DFT results

cubic strontium difluoride (space group Fm-3m), (110) surface plane, 12.2 Å film by PBEsol -> surface energy 0.6 J/m²; vs experimental value: SrF2 (fluorite, Fm-3m): surface energy 0.356 J/m² (controlled cleavage)
thallium gallium selenide (TlGaSe₂) (space group I4/mcm), (100) surface plane, 7.8 Å film by r2SCAN (remark: doubtful: it includes the strain energy of another functional's geometry) -> surface energy 0.2 J/m²
orthorhombic platinum monosilicide (space group Pnma), (010) surface plane, 5.5 Å film by r²SCAN+SOC (remark: doubtful: it includes the strain energy of another functional's geometry) -> surface energy 1.5 J/m²
Cd3SSeTe (space group Cm), (010) surface, 6.6 Å film by SevenNet-l3i5 (machine-learned potential) -> surface energy 0.3 J/m²
C40 moly disilicide, (0001) surface plane, 4.4 Å film by AM05 (remark: doubtful: it includes the strain energy of another functional's geometry) -> surface energy 2.3 J/m²
Ga2NP (space group R3m), (11-20) surface, 3.5 Å film by SevenNet-l3i5 (machine-learned potential) -> surface energy 0.3 J/m²
Al1 F5 Fe1 (space group Immm), (100) surface plane, 7.2 Å film by SevenNet-l3i5 (machine-learned potential) -> surface energy 0.6 J/m²
ordered Sc₀.₅Al₀.₅N (space group P3m1), (11-20) surface plane, 5.0 Å film by revPBE (remark: doubtful: it includes the strain energy of another functional's geometry) -> surface energy 1.5 J/m²
Al3 Cu1 (space group P4/mmm), (110) surface plane, 7.9 Å film by EAM (force field) -> surface energy 1.1 J/m²
Ag1 In2 Sn1 (space group P4/mmm), (110) surface plane, 7.0 Å film by PET-OMat-S (machine-learned potential) -> surface energy 0.4 J/m²
PtNiSi2 (space group Pmn21), (010) surface, 10.8 Å film by PBE -> surface energy 1.7 J/m²
CrTaO4 (space group Cmmm), (010) surface, 6.6 Å film by PBE (remark: doubtful: it includes the strain energy of another functional's geometry) -> surface energy 0.5 J/m²
zinc blende cadmium monosulfide (space group F-43m), (110) surface plane, 4.2 Å film by vdW-DF-cx (remark: doubtful: it includes the strain energy of another functional's geometry) -> surface energy 0.4 J/m²
Pb1 S1 Se1 Zn1 (space group P6₃mc), (10-10) surface plane, 10.2 Å film by r2SCAN -> surface energy 0.2 J/m²
Ca1 Cd2 La1 (space group Fm-3m), (110) surface plane, 5.4 Å film by PBEsol -> surface energy 0.8 J/m²
yttrium nickel borocarbide (YNi₂B₂C) (space group I4/mmm), (100) surface plane, 7.0 Å film by PBE (remark: doubtful: it includes the strain energy of another functional's geometry) -> surface energy 2.2 J/m²